Simulation summary

| compound | space group | case | functional | largest paramagnetic-state d-shell local moment at long times [Bohr magnetons] | largest unscreened (instantaneous) d-shell local moment [Bohr magnetons] |
|---|---|---|---|---|---|
| Mn3Al4 | #139 | Re_Mn (8-fold site), 1 of 15 replaced | PBEsol+DMFT | 2.254 | 2.898 |